Calculated properties

Task: estimate the DFT-PBEsol result for NiIn₂ (I4/mcm, no. 140).
Answer: N(E) within ~0.4 eV of EF 0.516 states/eV per atom